DFT results

## CoCl adsorbed on Al/Co-terminated CoAl(110) precovered with 6.6 Cl per nm², 0.91 nm² cell
rev-vdW-DF2 results
shortest bond between an Co atom of the adsorbate and an Co atom of the surface: 2.25 angstrom
smallest bond length between Co of the adsorbate and Al of the surface: 2.55 angstrom
Co-Cl bond length of the adsorbed species: 2.09 angstrom